Simulation summary

orthorhombic Ca₂AgN (Cmcm, no. 63); GGA-PBEsol; volume 19.7 Å³ per atom
cubic Ca₆AlFeO₂ (Fm-3m, no. 225); GGA-PBEsol; volume 21.6 Å³ per atom
orthorhombic Y₂PdAuAl₄ (Amm2, no. 38); r²SCAN; volume 19.1 Å³ per atom
tetragonal Ag₇Cu (P4/mmm, no. 123); r²SCAN; volume 16.6 Å³ per atom
Ba2GaSe (P21/m); GGA-PBEsol; volume 35.9 Å³ per atom
CsRbCa2As2 (P4mm); HSE; volume 36.4 Å³ per atom
tetragonal SrCuGa₂Al (I-4m2, no. 119); r2SCAN+SOC; volume 19.7 Å³ per atom
TaNb3Ni2Si4 (Cm); GGA-PBEsol; volume 13.9 Å³ per atom
LaPt4Zn2Al (R-3m); r²SCAN; volume 17.5 Å³ per atom
Sr2BiF2 (I4/mmm); r2SCAN+SOC; volume 23.8 Å³ per atom
tetragonal Cs₂PbCl₂Br₂ (I4/mmm, no. 139); HSE; volume 42.2 Å³ per atom
tetragonal Sr₂PtPd₃Al₄ (P-4m2, no. 115); GGA-PBEsol; volume 19.6 Å³ per atom
Pd10ZnCd (P4/mmm); GGA-PBEsol; volume 14.7 Å³ per atom
LiLuSe2 (R-3m); HISS; volume 22.2 Å³ per atom
monoclinic Cd₂HgC₃N₆ (C2/m, no. 12); HSE; volume 13.7 Å³ per atom
monoclinic ordered CaS₀.₈Se₀.₂ (C2/m, no. 12); HSE; volume 23.8 Å³ per atom
tetragonal BeCdSn₂P₄ (I-4, no. 82); HSE; volume 22.4 Å³ per atom
tetragonal V₅CrPd₂ (P-4m2, no. 115); GGA-PBEsol; volume 13.2 Å³ per atom
orthorhombic Sc₄SnGeN (Cmcm, no. 63); GGA-PBEsol; volume 18.9 Å³ per atom
monoclinic chlorothiodithiazyl chloride (N₂S₃Cl₂) (P2₁, no. 4); PET-MAD-S 1.6+D3(BJ) (machine-learned potential) (remark: doubtful: it relaxed to a cell whose proportions differ from the given one's by over 8%); volume 21.3 Å³ per atom
Au8Sn (I4/mmm); MS-B86bl; volume 17.6 Å³ per atom
AuCoF6 (P-1); rev-vdW-DF2; volume 13.5 Å³ per atom
rhombohedral Ba₂SrIn₃Sn₃H₃ (R3, no. 146); HSE; volume 26.1 Å³ per atom
triclinic Cs₂Hg₃Sn₂S₈ (P-1, no. 2); r²SCAN; volume 30.5 Å³ per atom